Calculated properties

With GGA-PBEsol, we obtain for Ta2V2HfCr7Mo4 [I-42m] a density of states within about 0.4 eV of the Fermi energy of 0.771 states/eV per atom. Calculations on LiYbCd [#187] (uniaxial strain ε = -3% along [11-20]) with r²SCAN yield a lattice parameter a of 4.932 Å, a lattice constant c of 10.84 Å, a density of 6.521 g/cm^3, an average distance from each atom to its closest neighbor of 2.959 Å, a minimum distance from Yb to its nearest neighbors of 3.287 Å and a longest Yb–neighbour distance in the first coordination sphere of 3.620 Å. With GGA-PBEsol, we obtain for La3Pd4Zn4 [#71] a bulk elastic modulus of 91 GPa. Calculations on WSe3 [#127] with HSE06@PBE yield a theoretical bandgap energy of 1.00 eV.